Simulation summary

PBEsol run on RbTl2F7 (Cmmm) (remark: doubtful: two programs disagree under PBEsol) finished: wavenumber of the lowest-lying optical phonon at the Brillouin zone centre (negative if imaginary) = -48.77 1/cm
SevenNet-0 (machine-learned potential) run on ordered CrW0.5Mo0.5N2 (P-6m2) finished: wavenumber of the lowest-lying optical phonon at the Brillouin zone centre (negative if imaginary) = -26.09 1/cm